DFT results

r2SCAN+rVV10 predicts that CF$_{4}$ adsorbed on the clean In$_{0.5}$Ga$_{0.5}$As(110) surface (not dissociated, surface concentration 0.69E14 cm-2) (remark: the alloy is an ordered stand-in) has a shortest nonbonded distance from adsorbate F to surface In of 2.90 Å and a largest change in C-F bond length on adsorption of 0.017 Å.